First-principles data

c-BN, Mn substitutional on B (Mn_{B}), charge -1, spin 5/2, about Td symmetry, nucleus: Mn with 4 N at 1.86 Å, part of the defect and with the most spin by DD-PBE0 on HSE06 geometries (remark: transition-metal guests' couplings missed their lab check; the orbital term is left out, and may be large) → ⁵⁵Mn Fermi contact parameter -82.0 MHz, ⁵⁵Mn anisotropic hyperfine coupling b (A∥ = a + 2b) 0.00 MHz
alpha-GaN, Zn substitutional on Ga adjacent to a Mn substitutional on Ga (Zn_{Ga}–Mn_{Ga}), charge +1, spin 1, about Cs symmetry, nucleus: Mn with 4 N at 1.75 to 1.83 Å, part of the defect and with the most spin by HSE06 (remark: transition-metal guests' couplings missed their lab check; the orbital term is left out, and may be large) → ⁵⁵Mn Fermi contact parameter -73.4 MHz, ⁵⁵Mn anisotropic hyperfine coupling b (A∥ = a + 2b) -14.1 MHz